Pt2TcO6 [P-31m, trigonal] | r2SCAN | theoretical density: 10.06 g/cm^3 | signed distance to the hull of all other phases (positive above): 81 meV/atom | crystal binding energy relative to isolated atoms: 4.75 eV per atom
Ca5CAs2 [P-1, triclinic] | r2SCAN+rVV10 | theoretical density: 3.02 g/cm^3 | signed distance to the hull of all other phases (positive above): 69 meV/atom | crystal binding energy relative to isolated atoms: 3.99 eV per atom
Sr5GeP2 [P212121, orthorhombic] | r2SCAN | heat of formation: -1.00 eV per atom
Ba4TiIr2O12 [R-3m, rhombohedral] | HSE06 | calculated energy gap: 1.88 eV
CaNiN2 [Amm2, orthorhombic] | r2SCAN | mean atomic volume: 11.7 Å³ per atom
V3MnFe2 [P4/mmm, tetragonal] | r2SCAN | maximum local magnetic moment: 2.96 μB | magnetization: 0.28 T | abs((N_↑ − N_↓)/(N_↑ + N_↓)) at E_F: 54 %
NiCuCd2Zn2 [C2/m] | r2SCAN+rVV10 | heat of formation: -0.10 eV per atom
MnCoAl [Imma, orthorhombic] | r2SCAN | theoretical density: 5.84 g/cm^3 | crystal binding energy relative to isolated atoms: 4.09 eV per atom | DOS at E_F: 0.632 per eV per atom
SiTe3 [P21/c, monoclinic] | r2SCAN+rVV10 | mean atomic volume: 34.3 Å³ per atom
IrSe2 [P-3m1, trigonal], nonmagnetic calculation | r2SCAN+rVV10 | heat of formation: -0.29 eV per atom
Fe24BP11 [P-62m, hexagonal] | r2SCAN | maximum local magnetic moment: 2.62 μB | magnetization: 1.19 T | abs((N_↑ − N_↓)/(N_↑ + N_↓)) at E_F: 43 % | E(lowest non-FM order) − E(FM): 7 meV per magnetic atom
AgSiTe2 [P21/c, monoclinic] | r2SCAN+rVV10 | mean atomic volume: 29.5 Å³ per atom
Ti16CrAl15 [P4/mmm], double counting: fixed, bands: pbesol, kelvin: 600 | PBEsol+DMFT at 600 K with a fixed double counting, paramagnetic | gap in the paramagnetic DMFT spectral function: 0.0 eV | effective mass enhancement from dynamical mean-field theory: 1.44 | DMFT electronic specific heat coefficient per formula unit: 120.9 mJ/(mol K²) | long-time local moment from DMFT: 1.38 μB | instantaneous on-site magnetic moment m_inst (DMFT): 2.5 μB
Nb3VN4 [P63/mmc, hexagonal] | r2SCAN | shear modulus G: 207 GPa | elastic modulus: 508 GPa
Ge2C [C2/m, monoclinic] | r2SCAN | heat of formation: 0.09 eV per atom
Ca2SiO4(1 1 0) slab [I-42d, tetragonal] | r2SCAN | specific surface energy: 1.05 J m-2
Mg2Sc2Se5 [P-3m1, trigonal] | r2SCAN+rVV10 | total magnetic moment per atom: 0.00 μB/atom
ordered W0.5Mo0.5N2 [C2, monoclinic] | r2SCAN | heat of formation: -0.29 eV per atom
SnC [P21/m, monoclinic] | r2SCAN+rVV10 | heat of formation: 0.06 eV per atom
CrMo2F9 [Cmcm] | r2SCAN+U | mean atomic volume: 16.0 Å³ per atom
Ga2O3 [Im-3m, cubic] | r2SCAN | bulk modulus K: 155 GPa; vs experimental value: Ga2O3 (β, C2/m): bulk modulus = 202 GPa
MgB4O7 [Iba2, orthorhombic] | G0W0 from r2SCAN, before the exciton | calculated fundamental gap from G0W0 without electron–hole interaction: 9.01 eV
NiCr3O6 [R-3m, rhombohedral] | r2SCAN+U | theoretical density: 4.90 g/cm^3 | signed distance to the hull of all other phases (positive above): 240 meV/atom | DOS at E_F: 0.24 per eV per atom
BaCo2N2 [P-3m1, trigonal] | r2SCAN | mean atomic volume: 13.5 Å³ per atom
YFeIr [P4122, tetragonal] | r2SCAN | theoretical density: 10.76 g/cm^3 | crystal binding energy relative to isolated atoms: 5.87 eV per atom | DOS at E_F: 0.691 per eV per atom
Mn2Co2C [P4/mmm] | r2SCAN | bulk modulus K: 149 GPa
ScNi4Si3 [Pmmn] | r2SCAN | mean atomic volume: 12.3 Å³ per atom
YAlB4(0 4 1) slab [Pbam, orthorhombic] | r2SCAN | work function: 3.91 eV
Ca2CuIn [C2/m, monoclinic] | r2SCAN | calculated energy gap: 0.00 eV
tetragonal Ag2CdI4 [I-42m, tetragonal] | r2SCAN+rVV10 | calculated energy gap: 2.15 eV
CrSbO4 [P21212, orthorhombic] | r2SCAN+U | theoretical density: 6.19 g/cm^3
Cu7GaCr6O14 [R-3, rhombohedral] | r2SCAN+U | stabilisation energy of spiral magnetic order with respect to the lowest-energy collinear order: 0.0 meV per magnetic atom | spin rotation per unit length along the spiral propagation direction: 0 ° per nm | deviation from collinearity of the nearest mutually rotated spins in the spin spiral: 0.00 degrees